Simulation summary

Compound & System & Theory & Remark & r(Al···I) of the scissile bond in the transition structure [Å] & net adsorbate charge at the transition state from Bader analysis [e] & ΔE_ZPE‡ for the forward reaction [eV] \\
\hline
reaction Al(dmap)I* → Al(dmap)* + I* on Al/Cu-terminated η2-CuAl(001) (axes b < c < a) & dmap: 1-dimethylamino-2-propoxide & rev-vdW-DF2 & the saddle has no imaginary mode on a rigid slab & 3.20 & -0.30 & 0.00 \\